monoclinic ZrO2 (P21/c), Ni on Zr's site, net spin 1 μB at charge -1 and 2 μB at charge -2; HSE (remark: the host also self-traps holes; from an extrapolated curve; such barriers missed their lab check, and real ones can be far lower); classical hole trapping barrier from configuration-coordinate potential energy curves, defect charge -2 before capture: 0.04 eV
surface reaction Rh(CH2CHCH2)(CO)2_ads → Rh(CH2CHCH)(CO)2_ads + H_ads on Rh(211) with 7.5 × 10¹⁴ cm⁻² of preadsorbed NH, in-plane cell area 1.07 nm²; harmonic transition-state theory on optB88-vdW//rev-vdW-DF2 (remark: the same calculation in rev-vdW-DF2 missed its lab check on clean surfaces' barriers; the layer rearranges into a higher form than its reference, and a lower one may exist; may be too fast, as any rise to the separated fragments isn't counted); base-10 logarithm of the forward reaction rate constant in s⁻¹ at 200 °C: 1.3; base-10 logarithm of the forward reaction rate constant in s⁻¹ at 300 °C: 3.3; base-10 logarithm of the forward reaction rate constant in s⁻¹ at 400 °C: 4.7; decadic logarithm of the reactive sticking coefficient at 300 °C in the absence of blocking by the layer: 0.0
amorphous oxide of Ga and Zn in the atomic ratio 5:1, O vacancy holding one H (charge 0; as H on metal; the missing O was bonded to 2 Ga and 2 Zn; nearest metals Zn at 1.8 Å, Ga at 1.9 Å, Ga at 2.0 Å, Zn at 2.2 Å and Ga at 3.3 Å); r²SCAN (remark: not checked against measurements; a learned potential made the glass; it may ionize in a larger cell; this form is never the stable one in HSE06); overall ESR hyperfine broadening from In, Ga and H nuclei (standard deviation σ): 156.6 mT; standard deviation of the full EPR spectrum due to In, Ga and H hyperfine splittings excluding the largest-contributing nucleus: 12.7 mT; PR_spin (fraction of cell, ≈170 atoms): 0.024
isolated Zn adatom on H-terminated 4H-SiC(0001) (one H per topmost Si); transition-state theory on HSE06//r²SCAN+rVV10 (remark: the same calculation in r2SCAN+rVV10 missed its lab check on barriers; a barrier under about 0.01 eV isn't resolved; the prefactor is assumed, and may be tenfold off; only a scale, as the barrier is under 3 kT); hopping rate per path in the easiest direction at 25 °C: 5.5e+12 s⁻¹; hopping rate per path in the easiest direction at 100 °C: 7.1e+12 s⁻¹; hopping rate per path in the easiest direction at 250 °C: 1e+13 s⁻¹; hopping rate per path in the easiest direction at 400 °C: 1.3e+13 s⁻¹
bare Ir(111), surface Ir atom (bonded to 9 Ir, and to O of the adsorbate; level with the adsorbate-free surface's top heavy atom; one of 3 alike) beside intact adsorbed Ir(acac)3, coverage 0.63 per nm²; r²SCAN+rVV10; length of the shortest iridium–iridium bond: 2.62 Å; upper end of the Ir–Ir bond-length range: 2.83 Å; Ir(surface)-O(adsorbate) bond distance: 2.07 Å
surface reaction CH3OH_ads → CH2OH_ads + H_ads on Ru(0001) with 9.8 × 10¹⁴ cm⁻² of preadsorbed CO, in-plane cell area 1.02 nm²; harmonic transition-state theory on r²SCAN+rVV10//rev-vdW-DF2 (remark: the same calculation in rev-vdW-DF2 missed its lab check on clean surfaces' barriers; any barrier to entering the layer is left out); decadic logarithm of the reactive sticking coefficient at 300 °C in the absence of blocking by the layer: -3.4
isolated Ni atom adsorbed on the bare (101) facet of anatase TiO2; r²SCAN+rVV10 (remark: this method missed its lab check on barriers; the adatom is metastable, as it's lower once it enters or rearranges the surface; it may sink or react before it hops; it lies within the top layers, so is no ordinary adatom); lowest hopping diffusion barrier: 1.255 eV; second-lowest directional hopping barrier for surface diffusion: 1.852 eV
dinickel silicide (Ni2Si) (No. 62), vacancy-mediated migration of Os, substitutional on the Ni site, paired with a Ni vacancy, b < a < c setting, chemical potentials limited by the elemental phases or spontaneous vacancy formation, competing compounds neglected; optB86b-vdW on r²SCAN geometries (remark: the same calculation in r2SCAN missed its lab check; diffusion in real samples may be far faster); Q with thermal equilibrium vacancies (Ni-rich limit): 2.67 eV; Q with thermal equilibrium vacancies (Si-rich limit): 1.86 eV
Co substituting for Ni at the Σ9 (221)[1-10] symmetric tilt grain boundary in CsCl-type NiAl, most stable site, one solute atom per 0.74 nm²; r²SCAN; smallest Co-Al spacing around the Co solute: 2.41 Å; smallest Co-Ni spacing around the Co solute: 2.64 Å; Bader charge of solute Co: -2.11 e; magnetic moment of the Co solute (Hirshfeld): 0.57 μB; Voronoi volume of the Co solute: 11.9 Å^3
bare Ge(100), with buckled dimers (p(2×2)), surface Ge atom (bonded to H and 3 Ge; 0.5 Å below the adsorbate-free surface's top heavy atom) beside the adsorbed product of the step H2O → OH* + H* (H2O dissociates at a bond to H), coverage 0.78 per nm²; r²SCAN+rVV10 (remark: the product may have lower forms); length of the Ge–H bond: 1.54 Å; length of the shortest germanium–germanium bond: 2.46 Å; upper end of the Ge–Ge bond-length range: 2.51 Å
clean Ge(001)-2×1, reaction GeH4(g) → GeH3* + H* (dissociative adsorption; GeH3 goes to the B atom and H to the Ge atom) at the two atoms of one dimer (bare Ge and bare B), 2.56 nm² cell; RPBE//r²SCAN+rVV10 (remark: r2SCAN+rVV10 missed its lab check on barriers; a barrierless path may exist; one fragment hasn't reached its own site; other bonds change too; the saddle may be that of another motion); reverse barrier: 0.92 eV
fluorinated cubic bixbyite In2O3(111) with F density 10.1 nm⁻², etch step *InF3 + *O + HF(g) + H2O(g) → *InF3-F + *O-H + H2O(g) (HF splitting its H-F bond over InF3 and O, with H2O as the proton's relay), at a site with one In that starts bonded to O at 2.09, O at 2.17, O at 2.29, F at 2.11, F at 2.16 and F at 2.24 Å, 1.78 nm² cell; transition-state theory on rev-vdW-DF2//r²SCAN+rVV10 (remark: not checked against measurements; a higher saddle may lie on the way; a lower path may exist; a surface atom is also pulled from its site; the products lie above the transition state; the surface has many forms, and lower ones may exist); log₁₀ of the surface reaction rate constant k (s⁻¹) from the adsorbed state at 25 °C: -6.5; log₁₀ of the surface reaction rate constant k (s⁻¹) from the adsorbed state at 250 °C: 1.9; log₁₀ of the surface reaction rate constant k (s⁻¹) from the adsorbed state at 600 °C: 6.3
monoclinic cobalt monogermanide (No. 12); HSE (remark: not checked against measurements; this method has a lower state, which isn't used); product of resistivity and mean free path along the a axis, (ρλ)_xx, constant-λ model: 43.6 ×10⁻¹⁶ Ω m²; ρ·λ figure of merit along b (yy, constant mean free path): 6.00 ×10⁻¹⁶ Ω m²; (ρλ)_zz, constant mean free path: 17.9 ×10⁻¹⁶ Ω m²; ρλ product (constant mean free path), xz: 0.869 ×10⁻¹⁶ Ω m²; (ρ₀λ)_avg, average over transport directions, constant mean free path: 12.2 ×10⁻¹⁶ Ω m²
rutile germanium oxide (No. 136), point defect Co_Ge, charge -2, spin 3/2, about D2h symmetry, nucleus: Co with 6 O at 2.01 Å, part of the defect and with the most spin; HSE (remark: not checked against measurements); CQ(⁵⁹Co): -139 MHz; EFG asymmetry parameter η: 0.24
[Sr(C3H2O4)(OH)(H2O)5]⁻ anion in water, roughly dodecahedral, singlet, ligand bound by 2 carboxyl O; ligand, in any protonation state: malonate; ωB97M-V/SMD//B3LYP-D4 with no outer waters; intrinsic atomic orbital (IAO) charge of the Sr atom: 1.79 e; total IAO charge on the malonate ligand: -1.83 e; mean IAO partial charge on the H₂O ligands: -0.07 e; IAO charge on the hydroxide ligand: -0.60 e; net atomic charge of the most positive H from IAO population analysis: 0.414 e
rutile MgF2 (P42/mnm), Pt on Mg's site; r²SCAN (remark: this charge state isn't settled); nearest-neighbour Pt–F distance, charge state +1: 1.99 Å; Pt dopant offset from the lattice site at q = +1: 0.00 Å; nearest-neighbour Pt–F distance, charge state 0: 2.16 Å; Pt dopant offset from the lattice site at q = 0: 0.00 Å; nearest-neighbour Pt–F distance, charge state -1: 2.14 Å; Pt dopant offset from the lattice site at q = -1: 0.00 Å
hexagonal lanthanum(III) oxide, point defect N_O, M_tot = 0 μ_B at q = +7, M_tot = 1 μ_B at q = +6, metastable state at q = +6; DD-r²SCAN (remark: it has rearranged away from the named sites; one charge is never the lowest (negative U); an unsure charge correction; such values missed their lab check); E(q = +7, Req of q = +6) − E(q = +7, Req of q = +7): 1.20 eV; Huang–Rhys factor S for relaxation in charge state +7 from the geometry of charge state +6: 61; accepting-mode phonon energy ħΩ for charge state +7, along the +7/+6 configuration coordinate: 16 meV; E(q = +6, Req of q = +7) − E(q = +6, Req of q = +6): 1.21 eV; Huang–Rhys factor S for relaxation in charge state +6 from the geometry of charge state +7: 62; accepting-mode phonon energy ħΩ for charge state +6, along the +7/+6 configuration coordinate: 16 meV
hydroxylated α-Al2O3(0001) (15.3 bridging OH/nm²), band of the antisymmetric Al-O stretch of O bonded to two Al and Hf (mixed with the skeletal bend at Hf bonded to Cl and three O; 3 modes per cell) at the reacting site after the step O-H* + (O)2HfCl2* → (O)3HfCl* + HCl (earlier: HfCl4 binds at O-H and loses Cl as HCl, then the grafted group loses Cl as HCl to another O-H), in-plane cell area of 1.4 nm²; GGA-PBEsol (remark: the product may have lower forms); bond length averaged over the stretching bonds: 1.830 Å
Bi at the Σ9 (221)[1-10] symmetric tilt grain boundary in bcc Mo, substituting on the most compressed Mo site, one solute atom per 0.89 nm²; r²SCAN (remark: this method missed its lab check); E_seg relative to a substitutional site in bulk Mo (negative if bound): -0.56 eV
periclase (magnesium monoxide), (Ga_Mg–V_O) defect complex, ground-state structure at each charge state q; HSE (remark: not checked against measurements); lowest eigenvalue of the elastic dipole tensor in charge state +1, with the Fermi level at the VBM (positive for lattice expansion): -1.1 eV; elastic dipole P_mid (intermediate eigenvalue, positive for outward expansion of the crystal), charge +1, EF = VBM: 2.4 eV; maximum principal elastic dipole, charge +1, EF − E_VBM = 0 (positive for expansion): 2.4 eV
In(OH)2(H2O)-PH2 cluster (model of InP) at the intermediate of In-P bond scission by H3O⁺ acid hydrolysis in water, 1 further explicit water, etchant at 1 mol/L, hydrolysis; at this point: with the bond whole and no new group other than water on the metal; ωB97M-V/SMD//B3LYP-D4; Wiberg bond order (WBO) of the indium–phosphorus bond to the leaving group: 0.47; IAO-derived charge of the indium center: 1.49 e; IAO atomic charge on the departing P atom: 0.21 e
protolytic elimination of HCl from Al(CH3)2Cl + HBr to form Al(CH3)2Br in the gas phase; transition-state theory with Eckart tunneling on ωB97M-V//ωB97X-D3(BJ) (remark: this method missed its lab check on rates; overstated, as the saddle lies below the reactants); log10(k∞/k_coll) at 100 °C: -3.3; log10(k∞/k_coll) at 200 °C: -3.5; log10(k∞/k_coll) at 300 °C: -3.6; log10(k∞/k_coll) at 400 °C: -3.6
w-aluminium nitride, (Ge_Al–H_i) defect complex, q = 0, point group Cs; RPBE at r²SCAN's lattice; d(H–Ge) at the defect: 1.722 Å
near-interface O vacancy with 2 N substituted for 2 O beside it, for amorphous HfO2 on amorphous SiO2, d_int = 0.3 Å (in a-HfO2, from interface #1); HSE (remark: one site in one model; involves a charge at which two N have bonded as N2 or its anion; the defect moves or rebonds away from this site; an unsure charge correction; this method missed its lab check); (+6/+5) charge transition level above the VBM of amorphous HfO2: 1.13 eV; (+5/+4) charge transition level above the VBM of amorphous HfO2: 1.88 eV
an extra Co atom in amorphous GeSe, charge +3, Fermi level at mid-gap, mean over cells' lowest sites; r²SCAN (remark: not checked against measurements; a learned potential made the glass); solution energy referenced to bulk Co: 0.68 eV; insertion energy relative to an isolated Co atom: -3.95 eV
antiferrodistortive strontium titanium oxide, point defect Tc_Ti, charge +2, spin 1/2, about C1 symmetry, nucleus: O with 1 Tc at 1.82 Å, 1 Ti at 2.21 Å and 2 Sr at 2.73 Å, 1.82 Å from the atom with the most spin; r²SCAN on HSE06 geometries (remark: some of the distortion may be the host's own); oxygen-17 quadrupole coupling constant (QCC): -0.86 MHz; site spin magnetisation (Voronoi-cell integration): -0.029 electrons
gas-phase DEA channel SbCl3(thf) + e⁻ → SbCl2(thf)⁻ (weakly bound fragment complex) + Cl, thf: tetrahydrofuran; CCSD(T)//ωB97X-D3(BJ) (remark: not checked against measurements); minimum energy thermochemically required for the reaction at 0 K: 1.54 eV
α-cristobalite SiO2(101) at 4.9 NH2/nm², etch step (*O)3Si(NH2) + HF(g) + HF(g) → (*O)2SiF(NH2) + *OH + HF(g) (HF breaking the Si-O back bond, with a second HF as the proton's relay), simulation cell of 1.63 nm²; r²SCAN+rVV10 (remark: the surface is metastable, as it has a lower form); Δμ⊥ per cell (outward positive, post-step minus pre-step surface, any gas product gone): -0.33 e Å
amorphous oxide of Ga and Zn in the atomic ratio 1:1, Zn atom (bonded to 4 O at 1.94 to 2.05 Å), non-defective cell, melt-quench realization 8; LAK on r²SCAN geometries (remark: such values missed their lab check; a learned potential made the glass); C_Q (e²qQ/h) of ⁶⁷Zn: 19.3 MHz
TiF4 adsorbed on Al-terminated γ-TiAl(110) precovered with 6.6 C2H5 per nm², 1.37 nm² cell; RPBE//rev-vdW-DF2 (remark: the same calculation in rev-vdW-DF2 missed its lab check on clean surfaces; the surface itself rearranges; the layer rearranges into a higher form than its reference, and a lower one may exist; may include a further rebuilding of the surface); ΔE_ads (negative for stable adsorption): 1.59 eV; E_ads − E_ads(clean surface), positive if weaker: 3.09 eV
InAlP2 (No. 115), point defect Ru_i; r²SCAN with HSE06 band edges (remark: a lower state may be missing; a charge may not be stable); lowest charge state that is stable: -2 e
saddle point of the gas-phase NbCl5 + CH3C(O)OH → Nb(CH3C(O)O)Cl4 + HCl protolysis step, on the S = 0 spin surface; ωB97X-D3(BJ); bond-breaking Nb···Cl distance: 2.87 Å; order of the breaking niobium-chlorine bond from Mayer analysis: 0.36; bond-breaking H···O distance: 4.02 Å; order of the breaking hydrogen-oxygen bond from Mayer analysis: 0.00; incipient Nb–O bond distance: 1.87 Å; Mayer bond order of the developing niobium–oxygen bond: 1.03